First-principles data

1. GeSe (amorphous), reaction Ge-Ge + H2 → Ge-H + H-Ge of one molecule with one Ge-Ge bond, FS, typical 2.55 Å Ge–Ge bond with attacked Ge (2 Se, 2 Ge) and leaving Ge (3 Se, 1 Ge, angles to the bond 105°, 115°, 132°): r2SCAN+rVV10 (remark: a learned potential made the glass) Bader charge on Ge at the site of attack 0.81 e, QTAIM charge of the leaving Ge atom 1.08 e, q_Bader(attacking H of the molecule) -0.27 e, q_Bader(transferred H) -0.27 e
2. GeSe2 (amorphous), reaction Ge-Se + H2O → Ge-OH + H-Se of one molecule with one Ge-Se bond, IS, molecule beside a single 2.34 Å bond chosen for low ETS, 4 Se around the attacked Ge and 2 Ge around the leaving Se, whose other bond lies at 103° to this one: r2SCAN+rVV10 (remark: a learned potential made the glass) Bader charge on Ge at the site of attack 1.04 e, QTAIM charge of the leaving Se atom -0.50 e, q_Bader(O of the molecule) -1.28 e, q_Bader(transferred H) 0.61 e